Calculated properties

formula	system	functional	remark	mean phosphorus–host bond length in the fourth atomic layer under a dimer row [Å]	mean P–host bond length at a layer-9 site [Å]
clean diamond (001) 2x1	neutral P atom on C's site, surface supercell of 1.01 nm²	r²SCAN+rVV10	a carrier lies partly on the slab's underside; its electronic state is in doubt; the reference's carrier lies at the surface, so it depends on that one's depth	1.68	1.69